PBEsol predicts that monoclinic GaAlO3 (C2/m) has a volume of 10.1 Å³/atom.